Task: estimate the r2SCAN result for Ga1 Mn1 S7 Sm3 [#173].
Answer: number of electrons in occupied 3p states per S atom 4.7 and centre of gravity of the occupied S 3p states with respect to the top of the valence band -2.73 eV

Task: estimate the r2SCAN result for F6 Ir1 Na3 [#14].
Answer: number of electrons in occupied 5d states per Ir atom 7.0, centre of gravity of the occupied Ir 5d states with respect to the top of the valence band -1.79 eV, number of electrons in occupied 2p states per F atom 5.7 and centre of gravity of the occupied F 2p states with respect to the top of the valence band -4.95 eV

Q: What does r2SCAN give for H1 O5 S1 Sc1 [#15]?
A: The number of electrons in occupied 3d states per Sc atom is 1.1, the centre of gravity of the occupied Sc 3d states with respect to the top of the valence band is -3.25 eV, the number of electrons in occupied 1s states per H atom is 0.3, the centre of gravity of the occupied H 1s states with respect to the top of the valence band is -4.81 eV, the number of electrons in occupied 3p states per S atom is 1.2 and the centre of gravity of the occupied S 3p states with respect to the top of the valence band is -6.30 eV.

Task: estimate the r2SCAN+rVV10 result for Ba3 La1 S6 Y1 [#167].
Answer: number of electrons in occupied 3p states per S atom 5.1 and centre of gravity of the occupied S 3p states with respect to the top of the valence band -1.28 eV

Q: What does r2SCAN give for Y4GaSn [C2/c]?
A: The number of electrons in occupied 4d states per Y atom is 2.0, the occupied Y 4d band center relative to the Fermi level is -1.43 eV, the number of electrons in occupied 4s states per Ga atom is 1.1, the occupied Ga 4s band center relative to the Fermi level is -6.25 eV, the number of electrons in occupied 4p states per Ga atom is 2.5 and the occupied Ga 4p band center relative to the Fermi level is -1.73 eV.

Task: estimate the r2SCAN+U+rVV10 result for HfVCl6 [P-31c].
Answer: number of electrons in occupied 5d states per Hf atom 2.4, number of electrons in occupied 3d states per V atom 3.6, centre of gravity of the occupied V 3d states with respect to the top of the valence band -0.88 eV, number of electrons in occupied 3p states per Cl atom 5.4 and centre of gravity of the occupied Cl 3p states with respect to the top of the valence band -3.61 eV

Task: estimate the r2SCAN result for Ba2 Ge1 Pd2 [#43].
Answer: number of electrons in occupied 5p states per Ba atom 6.0, occupied Ba 5p band center relative to the Fermi level -14.29 eV, number of electrons in occupied 4d states per Pd atom 9.5, occupied Pd 4d band center relative to the Fermi level -3.17 eV, number of electrons in occupied 4s states per Ge atom 1.6 and occupied Ge 4s band center relative to the Fermi level -8.64 eV

Task: estimate the r2SCAN result for Ca1 Rh3 Si2 [#74].
Answer: number of electrons in occupied 4d states per Rh atom 8.5, occupied Rh 4d band center relative to the Fermi level -2.70 eV, number of electrons in occupied 3p states per Si atom 2.8 and occupied Si 3p band center relative to the Fermi level -3.97 eV

Task: estimate the r2SCAN result for Cu1 Ga4 Pt3 Sr2 [#115].
Answer: number of electrons in occupied 4p states per Ga atom 2.3 and occupied Ga 4p band center relative to the Fermi level -3.14 eV

Task: estimate the r2SCAN result for YScAu4Al2 [R-3m].
Answer: number of electrons in occupied 3p states per Al atom 2.6 and occupied Al 3p band center relative to the Fermi level -3.51 eV

Task: estimate the r2SCAN result for C1 N1 S2 Sc4 [#164].
Answer: number of electrons in occupied 3p states per S atom 4.8 and occupied S 3p band center relative to the Fermi level -4.58 eV

Q: What does r2SCAN give for Na2Ag2HfSe4 [C2/m]?
A: The number of electrons in occupied 4d states per Ag atom is 9.8, the centre of gravity of the occupied Ag 4d states with respect to the top of the valence band is -4.13 eV, the number of electrons in occupied 5d states per Hf atom is 2.6, the number of electrons in occupied 4p states per Se atom is 4.9 and the centre of gravity of the occupied Se 4p states with respect to the top of the valence band is -2.89 eV.

Task: estimate the r2SCAN result for Bi1 La1 O6 Ra2 [#148].
Answer: number of electrons in occupied 6p states per Bi atom 1.1, centre of gravity of the occupied Bi 6p states with respect to the top of the valence band -3.18 eV, number of electrons in occupied 2p states per O atom 5.0 and centre of gravity of the occupied O 2p states with respect to the top of the valence band -1.15 eV

Q: What does r2SCAN give for Hf1 Pt2 Zr2 [#127]?
A: The number of electrons in occupied 5d states per Hf atom is 2.9, the occupied Hf 5d band center relative to the Fermi level is -1.89 eV, the number of electrons in occupied 4d states per Zr atom is 3.0, the occupied Zr 4d band center relative to the Fermi level is -2.52 eV, the number of electrons in occupied 5d states per Pt atom is 8.8 and the occupied Pt 5d band center relative to the Fermi level is -4.10 eV.

Q: What does r2SCAN give for Sc5Co2Au [I4/mcm]?
A: The number of electrons in occupied 3d states per Sc atom is 1.9, the occupied Sc 3d band center relative to the Fermi level is -1.69 eV, the number of electrons in occupied 3d states per Co atom is 8.0, the occupied Co 3d band center relative to the Fermi level is -1.74 eV, the number of electrons in occupied 5d states per Au atom is 9.5 and the occupied Au 5d band center relative to the Fermi level is -5.34 eV.

Task: estimate the r2SCAN result for La3 Ni1 Si3 [#12].
Answer: number of electrons in occupied 5d states per La atom 2.3, occupied La 5d band center relative to the Fermi level -2.12 eV, number of electrons in occupied 4f states per La atom 0.2, occupied La 4f band center relative to the Fermi level -1.61 eV, number of electrons in occupied 3d states per Ni atom 8.8 and occupied Ni 3d band center relative to the Fermi level -2.05 eV